{"formula": "NiCu", "sg": "R-3m", "xc": "DFT (LDA)", "net spin moment [μB/atom]": 0.21}
{"formula": "CoPtF6", "sg": "R-3", "case": "at 3 GPa", "xc": "SCAN+rVV10", "net spin moment [μB/atom]": 0.38}
{"formula": "FeNi4", "sg": "Immm", "xc": "SOGGA", "net spin moment [μB/atom]": 1.02, "measured": "FeNi4 (fcc, Fm-3m): saturation moment per atom 1 μB (0 K)"}
{"formula": "orthorhombic Sr2CuRuFe2Si4", "sg": "C222, no. 21", "xc": "DFT (LDA)", "net spin moment [μB/atom]": 0.27}
{"formula": "tetragonal ScMn2Si2", "sg": "I4/mmm, no. 139", "xc": "SCAN+rVV10", "net spin moment [μB/atom]": 0.86}
{"formula": "tetragonal VAl2F4", "sg": "I4/mmm, no. 139", "case": "at the lattice parameters of VTl2F4", "xc": "DFT-r2SCAN", "net spin moment [μB/atom]": 0.32}
{"formula": "monoclinic Gd3Cu2AgO6", "sg": "C2/m, no. 12", "xc": "PBEsol+SOC", "net spin moment [μB/atom]": 1.74}
{"formula": "MnRu2Sn", "sg": "Fm-3m", "xc": "optB86b-vdW+SOC", "remark": "not the ground state", "net spin moment [μB/atom]": 0.77}
{"formula": "tetragonal Sr3V2O6", "sg": "I4/mmm, no. 139", "xc": "r2SCAN+rVV10", "net spin moment [μB/atom]": 0.33}
{"formula": "Heusler MnNi2Sb", "sg": "Fm-3m, no. 225", "xc": "DFT-HSE06", "net spin moment [μB/atom]": 1.14, "measured": "saturation moment per atom 0.88 μB (L21, spontaneous magnetisation at 4.2 or 5 K)"}
{"formula": "V3Cr", "sg": "P4/mmm", "case": "on the lattice of Ta3Cr", "xc": "WC", "remark": "doubtful", "net spin moment [μB/atom]": 0.01}
{"formula": "triclinic MnC2N2S2", "sg": "P-1, no. 2", "xc": "MS1", "net spin moment [μB/atom]": 0.00}
{"formula": "VWSe2Te2", "sg": "P3m1", "xc": "PBEsol+SOC", "net spin moment [μB/atom]": 0.14}
{"formula": "rhombohedral GdTlS2", "sg": "R-3m, no. 166", "xc": "DFT (LDA)", "net spin moment [μB/atom]": 1.75}
{"formula": "MgTiPt2", "sg": "P4/mmm", "xc": "DFT (LDA)", "net spin moment [μB/atom]": 0.00}
{"formula": "Zr3TiPb2O4", "sg": "Amm2", "xc": "DFT-r2SCAN", "net spin moment [μB/atom]": 0.18}